Calculated properties

Formula  System  Functional  Remark  log10 of the uptake selectivity for W(110) over SiO2 (ratio of rates) at 150 °C  log10 of the uptake selectivity for W(110) over SiO2 (ratio of rates) at 250 °C  log10 of the uptake selectivity for W(110) over SiO2 (ratio of rates) at 350 °C
clean tungsten (110) versus OH-terminated amorphous SiO2 (4.1 OH/nm²)  initial uptake of Hf(NO3)4 after the inhibitor aniline (100 Pa; a layer with a one-molecule gap in each cell wherever it stays), precursor pressure of 10 Pa  transition-state theory on rev-vdW-DF2//r2SCAN+rVV10 (no better than guessing on published processes)  this method missed its lab check on sticking probabilities; first steps on ideal surfaces, not a film's selectivity; one patch of a glass that a learned potential made; the slab has a lower form; this approach missed its lab check on selectivity; uptake on W(110) may be too high  4.7  5.0  5.2